Simulation summary

gas-phase reaction PtF3 → PtF2 + F / ωB97M-V//PBE0-D3(BJ) (remark: not checked against measurements; spin-orbit coupling is treated only roughly) / bond dissociation enthalpy (BDE) at 298 K 222.4 kJ/mol / ΔG (298 K, 1 bar) 192 kJ/mol / ΔG (500 K, 1 bar) 171 kJ/mol / ΔG (700 K, 1 bar) 149 kJ/mol
gas-phase reaction NBr → N + Br / ωB97M-V//PBE0-D3(BJ) (remark: not checked against measurements) / bond dissociation enthalpy (BDE) at 298 K 206.4 kJ/mol / ΔG (298 K, 1 bar) 179 kJ/mol / ΔG (500 K, 1 bar) 159 kJ/mol / ΔG (700 K, 1 bar) 140 kJ/mol
gas-phase reaction CuBr2 → CuBr + Br / ωB97M-V//PBE0-D3(BJ) / bond dissociation enthalpy (BDE) at 298 K 188.5 kJ/mol / ΔG (298 K, 1 bar) 152 kJ/mol / ΔG (500 K, 1 bar) 126 kJ/mol / ΔG (700 K, 1 bar) 100 kJ/mol
gas-phase reaction Hf(CF3)(NMe2)3 → Hf(CF3)(NMe2)2 + NMe2 / r2SCAN-D4//PBE0-D3(BJ) (remark: not checked against measurements; a species has a lower, rearranged form) / bond dissociation enthalpy (BDE) at 298 K 387.4 kJ/mol
the gas-phase reaction GaF3(PMe3) → GaF3 + PMe3 / ωB97M(2)//PBE0-D3(BJ) (remark: this method missed its lab check) / bond dissociation enthalpy (BDE) at 298 K 157.6 kJ/mol
gas-phase reaction PbMe2 → PbMe + Me / PBE0-D3(BJ) (remark: spin-orbit coupling is treated only roughly) / bond dissociation enthalpy (BDE) at 298 K 175.8 kJ/mol / ΔS of reaction at T = 298 K and p = 1 bar 132 J/(mol K)
gas-phase reaction In(NCO)3 → In(NCO)2 + NCO / ωB97M-V//PBE0-D3(BJ) (remark: not checked against measurements) / bond dissociation enthalpy (BDE) at 298 K 344.1 kJ/mol / ΔG (298 K, 1 bar) 295 kJ/mol / ΔG (500 K, 1 bar) 260 kJ/mol / ΔG (700 K, 1 bar) 224 kJ/mol
the gas-phase reaction AlMe3(SMe2) → AlMe3 + Me2S / CCSD(T)//PBE0-D3(BJ) / bond dissociation enthalpy (BDE) at 298 K 71.6 kJ/mol
gas-phase reaction Sn(iBu)4 → Sn(iBu)3 + iBu / ωB97M(2)//PBE0-D3(BJ) / bond dissociation enthalpy (BDE) at 298 K 289.7 kJ/mol
gas-phase reaction HfCp2F2 → HfCp2F + F / r2SCAN-D4//PBE0-D3(BJ) (remark: not checked against measurements) / bond dissociation enthalpy (BDE) at 298 K 603.7 kJ/mol
gas-phase reaction Zr(nPr)(NMe2)3 → Zr(NMe2)3 + nPr / CCSD(T)//PBE0-D3(BJ) (remark: not checked against measurements) / bond dissociation enthalpy (BDE) at 298 K 291.3 kJ/mol
the gas-phase reaction HfF2(OH)2 → HfF2(OH) + OH / CCSD(T)//PBE0-D3(BJ) (remark: not checked against measurements) / bond dissociation enthalpy (BDE) at 298 K 557.3 kJ/mol
the gas-phase reaction Mo(CO)5(PH3) → Mo(CO)5 + PH3 / ωB97M(2)//PBE0-D3(BJ) (remark: this method missed its lab check) / bond dissociation enthalpy (BDE) at 298 K 149.1 kJ/mol
gas-phase reaction CrO2(OEt)2 → CrO2(OEt) + OEt / CCSD(T)//PBE0-D3(BJ) (remark: not checked against measurements) / bond dissociation enthalpy (BDE) at 298 K 315.2 kJ/mol
the gas-phase reaction AlCl2(OSiH3) → AlCl2 + OSiH3 / PBE0-D3(BJ) (remark: not checked against measurements) / bond dissociation enthalpy (BDE) at 298 K 523.2 kJ/mol / ΔS of reaction at T = 298 K and p = 1 bar 153 J/(mol K)
gas-phase reaction ScCp2(iPr) → ScCp2 + iPr / r2SCAN-D4//PBE0-D3(BJ) (remark: not checked against measurements) / bond dissociation enthalpy (BDE) at 298 K 210.0 kJ/mol
gas-phase reaction GaCl3(NHMe2) → GaCl3 + HNMe2 / r2SCAN-D4//PBE0-D3(BJ) (remark: this method missed its lab check) / bond dissociation enthalpy (BDE) at 298 K 156.4 kJ/mol
gas-phase reaction AlMeCl2(PH3) → AlMeCl2 + PH3 / ωB97M(2)//PBE0-D3(BJ) (remark: this method missed its lab check) / bond dissociation enthalpy (BDE) at 298 K 57.9 kJ/mol
gas-phase reaction Sn(NH2)3(NMe2) → Sn(NH2)2(NMe2) + NH2 / CCSD(T)//PBE0-D3(BJ) (remark: not checked against measurements) / bond dissociation enthalpy (BDE) at 298 K 303.4 kJ/mol
gas-phase reaction InMe3(C2H4) → InMe3 + C2H4 / PBE0-D3(BJ) (remark: this method missed its lab check; a ligand is only loosely held) / bond dissociation enthalpy (BDE) at 298 K 26.6 kJ/mol / ΔS of reaction at T = 298 K and p = 1 bar 123 J/(mol K)
gas-phase reaction Zr(OMe)4(NH2Me) → Zr(OMe)4 + MeNH2 / ωB97M-V//PBE0-D3(BJ) (remark: not checked against measurements) / bond dissociation enthalpy (BDE) at 298 K 63.8 kJ/mol / ΔG (298 K, 1 bar) 22 kJ/mol / ΔG (500 K, 1 bar) -7 kJ/mol / ΔG (700 K, 1 bar) -35 kJ/mol
gas-phase reaction Ge(NMe2)2(OH)2 → Ge(NMe2)2(OH) + OH / ωB97M-V//PBE0-D3(BJ) (remark: not checked against measurements) / bond dissociation enthalpy (BDE) at 298 K 430.6 kJ/mol / ΔG (298 K, 1 bar) 383 kJ/mol / ΔG (500 K, 1 bar) 349 kJ/mol / ΔG (700 K, 1 bar) 315 kJ/mol
gas-phase reaction B(SMe)3 → B(SMe)2 + SMe / ωB97M(2)//PBE0-D3(BJ) (remark: not checked against measurements) / bond dissociation enthalpy (BDE) at 298 K 417.7 kJ/mol
gas-phase reaction Ta(NEt)Cl3 → Ta(NEt)Cl2 + Cl / r2SCAN-D4//PBE0-D3(BJ) / bond dissociation enthalpy (BDE) at 298 K 478.5 kJ/mol